Computed values

A (100) slab of monoclinic BaCaCuO₃ [#12] (terminated by BaCaO₂ over Cu₂O₂) was studied in DFT-r2SCAN, where its mean tensile surface stress (τ11 + τ22)/2 equals 2.2 N/m.